DFT results

[GGA-PBEsol] bismuth chromite (space group #155), uniaxial [0001] strain of -3%: length of lattice vector a = 5.661 angstrom, cell length c = 13.51 angstrom, calculated density = 8.211 g/cm^3, ⟨d_NN⟩ = 2.062 angstrom, shortest center-to-vertex distance in the Bi coordination polyhedron = 2.270 angstrom, longest Bi bond length in the first coordination shell = 2.468 angstrom; vs experiment: unstrained BiCrO3 (perovskite, C2/c): density 8.715 g/cm³ (from unit-cell volume)